{"formula": "InGa7", "sg": "I4/mmm", "xc": "r²SCAN-L", "electronic density of states near the Fermi level (within about 0.4 eV) [states/eV per atom]": 0.405}
{"formula": "D03 Fe3Al", "case": "Al-site Ge, substitution level 1/8", "xc": "LDA", "electronic density of states near the Fermi level (within about 0.4 eV) [states/eV per atom]": 1.120, "spin polarization ratio near the Fermi energy [%]": -20.09, "max. atomic spin moment ms [Bohr magnetons]": 2.351}
{"formula": "Y8Sn5Bi", "sg": "I-4", "case": "neutral Y vacancy defect (site 1 of 2), 28-site supercell", "xc": "r²SCAN", "electronic density of states near the Fermi level (within about 0.4 eV) [states/eV per atom]": 0.344}
{"formula": "TaPdNiTe3", "case": "isolated sheet", "xc": "AM05", "remark": "doubtful", "electronic density of states near the Fermi level (within about 0.4 eV) [states/eV per atom]": 0.452}